DFT results

Ge(100)-(2×1), with one I on each dimer atom, etch step (*Ge)2(*GeI)GeI + HI(g) → (*Ge)(*GeI)GeI2 + *GeH (HI breaking the Ge-Ge back bond), 1.28 nm² cell by HSE06-D3(BJ)//r²SCAN+rVV10 (remark: not checked against measurements) => adsorption energy before reaction (negative if bound) -0.30 eV, reaction energy (from the separated reactants to the product) 0.86 eV, reaction energy (from the separated reactants to the product, at the best site found) 0.69 eV
β-Si$_3$N$_4$(0001) with NH$_2$ and NH coverages of 6.0 and 6.0 nm⁻², etch step (*N)2(*NH)GeF + HCl(g) → (*N)2GeClF···*NH2 (HCl adding across the Ge-N back bond (to *NH); Ge in place of the reacting Si atom), 1.50 nm² surface cell by rev-vdW-DF2//r²SCAN+rVV10 (remark: not checked against measurements; a proton is already shared or passed in the adsorbed state) => adsorption energy before reaction (negative if bound) -1.00 eV
α-cristobalite SiO$_2$(101) surface with 4.9 single silanol groups/nm², reaction O-H* + SiH3Me → O-SiH2Me* + H2 (first ligand exchange), 1.63 nm² supercell by rev-vdW-DF2//r²SCAN+rVV10 (remark: not checked against measurements) => adsorption energy before reaction (negative if bound) -0.30 eV, reaction energy (from the separated reactants to the separated products) -0.89 eV, reaction energy (from the separated reactants to the separated products, at the best site found) -1.06 eV, reaction energy (from the separated reactants to the adsorbed products, before desorption) -0.94 eV, desorption energy of the gaseous product 0.05 eV
otherwise hydrogen-covered silicon (110) surface, reaction GeH4(g) → GeH3* + H* (dissociative adsorption) at two top atoms that face each other across a trough (bare Si and bare Si), 1.25 nm² surface cell by RPBE//r²SCAN+rVV10 (remark: not checked against measurements) => adsorption energy before reaction (negative if bound) 0.25 eV, reaction energy (from the separated reactants to the product) -1.97 eV
Pt(111) at zero adsorbate coverage, etch step XeF2(g) → F (on 1 Pt) + XeF (on 1 Pt) (XeF2 breaking its Xe-F bond), 1.07 nm² surface cell by rev-vdW-DF2//r²SCAN+rVV10 (remark: not checked against measurements; its electronic state is in doubt) => adsorption energy before reaction (negative if bound) -0.34 eV, reaction energy (from the separated reactants to the product) -1.11 eV
(2×1)-reconstructed diamond(100), dimer atoms each terminated by one H, etch step (*C)2(*CH)CH + CF3(g) → (*C)2(*CH)C• + CHF3(g) (CF3• taking H), 1.01 nm² surface cell by HSE06-D3(BJ)//r²SCAN+rVV10 with a ωB97M-V cluster correction (remark: not checked against measurements) => adsorption energy before reaction (negative if bound) -0.13 eV, reaction energy (from the separated reactants to the separated products) -0.08 eV, reaction energy (from the separated reactants to the adsorbed products, before desorption) -0.33 eV, desorption energy of the gaseous product 0.25 eV
fluorinated (0001)-oriented alpha-phase Al$_2$O$_3$, fluorine areal density 15.3×10¹⁴ cm⁻², ligand transfer F* + GaCl3 → Cl* + GaFCl2, which hands Cl to a top Al atom (originally bonded to 3 O and 3 F), 1.37 nm² surface cell by r²SCAN+rVV10 (remark: not checked against measurements) => adsorption energy before reaction (negative if bound) -0.39 eV, reaction energy (from the separated reactants to the separated products, in the surface's lowest form found) 1.50 eV
hydroxylated monoclinic HfO2(-111), with 2.3 terminal OH and 2.3 bridging OH per nm², reaction O-H* + Mn(iPr-amd)2 → O-Mn(iPr-amd)* + HiPr-amd (first ligand exchange; iPr-amd = N,N'-diisopropylacetamidinato), 1.31 nm² cell by RPBE//r²SCAN+rVV10 (remark: not checked against measurements) => adsorption energy before reaction (negative if bound) 1.68 eV, reaction energy (from the separated reactants to the separated products) 0.83 eV, reaction energy (from the separated reactants to the separated products, at the best site found) 0.80 eV, reaction energy (from the separated reactants to the adsorbed products, before desorption) 1.39 eV, desorption energy of the gaseous product -0.56 eV
hydrogen-covered (000-1) surface of 4H-SiC, reaction NH2(g) + H* → NH3(g) (abstraction by a radical) at a surface C atom, 0.98 nm² supercell by r²SCAN+rVV10 (remark: not checked against measurements) => adsorption energy before reaction (negative if bound) -0.16 eV, reaction energy (from the separated reactants to the separated products) -0.41 eV, reaction energy (from the separated reactants to the adsorbed products, before desorption) -0.62 eV, desorption energy of the gaseous product 0.22 eV
bare GaSb(110), etch step CH3Cl(g) → CH3 (on 1 Sb) + Cl (on 1 Ga) (CH3Cl breaking its C-Cl bond), 1.58 nm² cell by RPBE//r²SCAN+rVV10 (remark: not checked against measurements) => adsorption energy before reaction (negative if bound) 0.10 eV, reaction energy (from the separated reactants to the product) -0.72 eV